First-principles data

Crystal & Space group & System & Functional & Result \\
\hline
gamma-Ca2SiO4 & - & CB electrons & r2SCAN with spin–orbit coupling & Seebeck coefficient at 900 K (doping 1e+18 per cm³) -570 μV/K; Seebeck coefficient at 900 K (doping 1e+19 per cm³) -373 μV/K; Seebeck coefficient at 900 K (doping 1e+20 per cm³) -187 μV/K \\
PtIn6Si2O9 & Fm-3m & hole carriers & r2SCAN with spin–orbit coupling & Seebeck coefficient at 900 K (doping 1e+18 per cm³) 812 μV/K; Seebeck coefficient at 900 K (doping 1e+19 per cm³) 614 μV/K; Seebeck coefficient at 900 K (doping 1e+20 per cm³) 415 μV/K; Seebeck coefficient at 900 K (doping 1e+21 per cm³) 215 μV/K \\